Simulation summary

compound, space group, system, method, result
Y2AuIn8, "P4/mmm, No. 123", "C_{i}^×, pure-element reservoirs, 33-atom supercell", PET-OMAD-S (machine-learned potential), ΔEf 2.1 eV
TaNiGe, "Pnma, No. 62", -, optB86b-vdW, mean density of states in a window of roughly ±0.4 eV centred on EF 0.555 states/eV per atom
Sn3Si5, "P3m1, No. 156", "V_{Sn}^× (next to 4 Sn), supercell of 32 atoms", r2SCAN, average outward displacement of the defect's nearest neighbors -0.507 Å; maximum atomic displacement in the host lattice 0.550 Å
LaNiGe, "P63/mmc, No. 194", -, PBEsol, softest optical mode frequency at q = 0 (negative if unstable) 75.62 cm⁻¹